- Gd3AlC (space group Pm-3m), -3.6% biaxial strain in the (001) plane, other dimensions held: HSEsol electronic DOS in a window of about ±0.2 eV centered on the Fermi energy 0.307 states/eV per atom, spin polarisation near the Fermi level -9.29 %, maximum spin magnetic moment on a single atom 7.025 μB, strain-induced change in total energy 42.50 meV atom⁻¹, average of the two in-plane principal stresses (tension taken as positive) -8.588 GPa